Compound, Space group, Case, Functional, Result
Hf-V-Rh compound Hf₃VRh₄, #139, on the lattice of Nb3VRh4, DFT-PBEsol, D(E) averaged from about 0.2 eV below to about 0.2 eV above E_F 0.945 states/eV per atom; spin polarization P close to the Fermi level -3.32 %
SiMnSe₄, #12, -, optPBE-vdW, ΔH_f -0.39 eV/atom
GeAs₄STe₆, #164, +1.5% biaxial strain in the (0001) plane, SCAN+rVV10, volume 26.7 Å3/atom
Mg₅HgS₄Se₂, #156, -1.5% biaxial strain in the (11-20) plane, LAK, directionally averaged hole effective mass (harmonic mean) 0.566 m₀; median of the energy distribution of optical transitions 7.213 eV
Rb-Cu-Bi compound RbCu₄Bi₃, #123, -, DFT-PBEsol, volume 23.0 Å3/atom
AsTe, #225, -0.5% uniaxial strain along [001], r2SCAN+D3(BJ), volume 25.1 Å3/atom
Ca-Hg-Pb compound Ca₄HgPb₂, #166, -, DFT-r2SCAN, Hill-averaged shear modulus G_H 24.58 GPa; Young's modulus (Voigt–Reuss–Hill average) 59.60 GPa; C11 67.76 GPa; C12 18.32 GPa; C13 18.19 GPa; C33 66.07 GPa
LiBrF₆, #166, -, DFT-r2SCAN, directionally averaged hole effective mass (harmonic mean) 1.344 m₀
copper tin antimonide (CuSn₂Sb₃), #9, at 4 GPa, DFT-r2SCAN, unit-cell edge length a 7.589 Å; lattice constant b 13.12 Å; lattice constant c 7.582 Å; mass per unit volume 6.225 g/cm³; average nearest-neighbour interatomic distance 2.576 Å; d_min(Sb–first shell) 2.467 Å
Ca-Mn-Zn compound Ca₄Mn₃Zn, #25, -, DFT-r2SCAN, D(E) averaged from about 0.2 eV below to about 0.2 eV above E_F 0.816 states/eV per atom; spin polarization P close to the Fermi level -24.15 %; maximum local spin moment 4.116 μ_B
tungsten molybdenum vanadium telluride (W₂MoVTe₈), #156, "+1.5% biaxial strain in the (0001) plane, other dimensions held", r2SCAN+rVV10, magnetic moment per atom 0.08 μB per atom
Co-Ga-Sn compound Co₄Ga₃Sn, #123, +0.75% uniaxial strain along [100], MS0, D(E) averaged from about 0.2 eV below to about 0.2 eV above E_F 0.450 states/eV per atom